Ca$_{5}$In$_{2}$ (#166) / r²SCAN / mean atoms-in-molecules (AIM) charge on Ca 1.24 e / mean atoms-in-molecules (AIM) charge on In -3.09 e
RbAl(SeO$_{4}$)$_{2}$ (#164) / r²SCAN / mean atoms-in-molecules (AIM) charge on Rb 0.91 e / mean atoms-in-molecules (AIM) charge on Al 2.64 e / mean atoms-in-molecules (AIM) charge on Se 3.12 e / mean atoms-in-molecules (AIM) charge on O -1.22 e
Ti$_{2}$Mn$_{3}$Sb$_{2}$ (#160) / r²SCAN / mean atoms-in-molecules (AIM) charge on Ti 0.99 e / mean atoms-in-molecules (AIM) charge on Mn -0.01 e / mean atoms-in-molecules (AIM) charge on Sb -0.97 e
EuZnIO$_{6}$ (#149) / r²SCAN / mean atoms-in-molecules (AIM) charge on Eu 2.21 e / mean atoms-in-molecules (AIM) charge on Zn 1.40 e / mean atoms-in-molecules (AIM) charge on I 3.67 e / mean atoms-in-molecules (AIM) charge on O -1.21 e
Pt$_{4}$Au$_{2}$Si$_{7}$ (#12) / r²SCAN / mean atoms-in-molecules (AIM) charge on Pt -1.77 e / mean atoms-in-molecules (AIM) charge on Au -0.38 e / mean atoms-in-molecules (AIM) charge on Si 1.12 e
Mn3Fe (P4/mmm) / r²SCAN / mean atoms-in-molecules (AIM) charge on Mn 0.12 e / mean atoms-in-molecules (AIM) charge on Fe -0.36 e
Ba$_{2}$Mg$_{5}$Zn$_{4}$ (#12) / r²SCAN / mean atoms-in-molecules (AIM) charge on Ba 1.17 e / mean atoms-in-molecules (AIM) charge on Mg 1.03 e / mean atoms-in-molecules (AIM) charge on Zn -1.87 e
MgNiCoO$_{4}$ (#74) / r2SCAN+U / mean atoms-in-molecules (AIM) charge on Mg 1.74 e / mean atoms-in-molecules (AIM) charge on Ni 1.45 e / mean atoms-in-molecules (AIM) charge on Co 1.54 e / mean atoms-in-molecules (AIM) charge on O -1.18 e